low-density amorphous structure of InGaZnO<sub>4</sub> at 5.24 grams per cubic centimetre, Zn atom (bonded to 4 O at 1.96 to 2.02 Å), defect-free, quenched sample 4
functional: r²SCAN with semicore states
remark: such values missed their lab check; a learned potential made the glass; the sign means little, as η is near 1
⁶⁷Zn C_Q: 15.1 MHz